First-principles data

[r²SCAN+rVV10] ruthenium (0001) surface with a quarter monolayer of oxygen adsorbed at hcp sites in a (2×2) pattern, reaction NH3 → NH2* + H* (dissociative adsorption), A = 1.01 nm² per surface cell: d(H–N) at the TS (bond cleaved) = 2.46 Å, lower-bound estimate of the transition structure's imaginary frequency = 178 cm⁻¹
[GGA-PBEsol] hydroxylated (101) face of α-cristobalite SiO₂ with 4.9 OH nm⁻² present as single silanols, band of the symmetric Ru-C stretch of CH bonded to two C and Ru (one mode per cell) at the reacting site after the step O-H* + RuCp2 → O-Ru(C5H5)* + CpH, in-plane cell area of 1.6 nm² (remark: the product may have lower forms): mean bond length ⟨r⟩ of the stretching bonds = 2.102 Å
[RPBE//rev-vdW-DF2] AlCl/Mo(321), in-plane cell area 1.11 nm² (remark: not checked against measurements): coverage-averaged adsorption energy at 0.9/nm², per adsorbate, negative when stable = -3.00 eV, coverage-averaged adsorption energy at 1.8/nm², per adsorbate, negative when stable = -2.99 eV, coverage-averaged adsorption energy at 2.7/nm², per adsorbate, negative when stable = -2.99 eV, coverage-averaged adsorption energy at 3.6/nm², per adsorbate, negative when stable = -2.97 eV, coverage-averaged adsorption energy at 5.4/nm², per adsorbate, negative when stable = -2.73 eV
[HSE06 + one-dimensional multiphonon theory] InGaZnO₄ (P2/m, No. 10), vacancy–Si defect pair (V_{O}–Si_{Ga}), cations ordered, O site, first shell of 2 Ga + 2 Zn with mean distance 1.99 Å, m_tot = 1 μB at q = +2 and 0 μB at q = +1, metastable (not lowest-energy) state at q = +2 (remark: one charge is never the lowest (negative U); the pair isn't bound at some charges; other routes probably dominate; depends on where the coupling is taken; such values missed their lab check badly, and real capture can be far faster): direct multiphonon-emission cross section for valence-band hole capture at 300 K, q = +1 = 4.6e-20 cm², direct multiphonon-emission cross section for valence-band hole capture at 150 K, q = +1 = 3.4e-21 cm², direct multiphonon-emission cross section for valence-band hole capture at 450 K, q = +1 = 1.5e-19 cm², hole capture coefficient C_p at 300 K by direct multiphonon capture, initial charge state +1 = 3.7e-13 cm³/s, thermal activation energy of σ_p near 300 K, hole capture by the defect in charge state +1 = 0.08 eV
[r²SCAN+rVV10] aminated m-HfO₂(001) surface with 3.8 bridging NH₂ and 3.8 bridging OH groups per nm², following uptake of 3.8 HCl molecules per nm², surface area of 1.05 nm² per cell (remark: a rebuilt layer, which a real surface needn't reach; from a provisional projection; the starting surface has a lower form): Cl-Hf ICOHP (avg.), added Cl attached to 2 Hf = -2.65 eV, ⟨ICOBI⟩(Cl–Hf), added Cl, CN_Hf = 2 = 0.38
[optB88-vdW//rev-vdW-DF2] reaction 1/2 [ScCl3]2(g) + 9 Al(CH3)2Cl(g) → Al3Sc(s) + 6 Al(CH3)Cl2(g) + 12 CH3(g) (remark: this method missed its lab check, putting depositions too far uphill): ΔE_el for the reaction = 22.51 eV, thermodynamic driving force as ΔG of reaction at 200 °C, each gas at 1 bar = 16.43 eV, thermodynamic driving force as ΔG of reaction at 300 °C, each gas at 1 bar = 15.39 eV, thermodynamic driving force as ΔG of reaction at 400 °C, each gas at 1 bar = 14.35 eV
[r²SCAN+rVV10] H/Si(100)-(2×1) with H-Si-Si-H dimers, etch step (*Si)2(*SiH)SiH + HCl(g) → (*Si)2SiHCl + *SiH2 (HCl breaking the Si-Si dimer bond; doped with P; P in place of a subsurface Si, two bonds from the site), simulation cell of 1.18 nm² (remark: a state is metallic, and so sensitive to the k-mesh; for very heavy doping, and the dopant's effect is uncertain by about 0.1 eV): Δμ_z per cell (surface with adsorbed products − initial surface, z pointing out of the surface) = -0.11 e Å
[ωB97M-V//r²SCAN+rVV10] hydroxylated (0001) surface of wurtzite-type ZnO, bearing 5.6 bridging OH groups per square nanometre, reaction O-H* + WF6 → O-WF5* + HF (first ligand exchange), A = 1.08 nm² per surface cell (remark: not checked against measurements; a more strongly bound state lies off this path; other bonds change too; the polar slab has an unscreened field): pre-reaction adsorption energy, negative when bound = -2.96 eV
[PBEsol ΔSCF on r²SCAN+rVV10 geometries] clean (100)-oriented TiN surface, surface Ti atom (bonded to 5 N, and to O of the adsorbate; 0.2 Å above the adsorbate-free surface's top heavy atom) beside intact adsorbed butanal, adsorbed at an areal density of 0.86/nm² (remark: its lab check passed, but had no case like this; its calibration, in a metal, may not carry over): Ti 2p3/2 binding energy (referenced to the Fermi level, calibrated to one measured line) = 455.38 eV
[r²SCAN] amorphous indium gallium zinc oxide with an atomic ratio of In:Ga:Zn = 1:3:2, O atom (bonded to 1 In, 1 Ga and 1 Zn; 3.75 Å from the defect) at an O vacancy (charge +2; the missing O was bonded to 3 Ga; nearest metals Ga at 2.3 Å, Ga at 2.6 Å, Ga at 2.8 Å, Ga at 2.8 Å and Zn at 2.9 Å) (remark: such values missed their lab check; a learned potential made the glass): ¹⁷O quadrupolar coupling constant C_Q = 5.11 MHz, η (EFG) = 0.86
[transition-state theory on r²SCAN+rVV10] OH-terminated amorphous TiO₂ (4.1 OH nm⁻²), reaction O-H* + Mo(NtBu)2(NMe2)2 → O-Mo(NtBu)(NHtBu)(NMe2)2* (Mo(NtBu)2(NMe2)2 = bis(tert-butylimido)bis(dimethylamido)molybdenum), 1.46 nm² supercell, gas pressure 10 Pa (remark: this method missed its lab check on sticking probabilities; one patch of a glass that a learned potential made; the product can fall back, so it assumes a further step that takes 1 s): log10 of the net rate per site in s⁻¹ at 150 °C, ignoring competing reactions = 4.2, log10 of the net rate per site in s⁻¹ at 250 °C, ignoring competing reactions = 2.2, log10 of the net rate per site in s⁻¹ at 350 °C, ignoring competing reactions = -1.2, log10 of the net rate per site in s⁻¹ at 450 °C, ignoring competing reactions = -3.7
[ωB97X-D3(BJ)] gaseous CF3CH2CF3⁺, doublet, cation of: 1,1,1,3,3,3-hexafluoropropane: zero point energy (ZPE) = 1.508 eV